{"compound": "short-circuited metal-insulator-metal stack (metal: Pt(111), insulator: wurtzite AlN(0001))", "system": "8 cation planes thick, fcc Pt strained to fit the film, abrupt single-domain model, with 1/3 N removed for each outermost cation at its top interface, polarized away from the top interface, planes counted from the interface that the polarization points away from", "method": "r2SCAN+rVV10", "remark": "not checked against measurements; an electrode reconstructed", "polar cation–anion off-centring along the film normal in cation layer 8 [Å]": 0.63}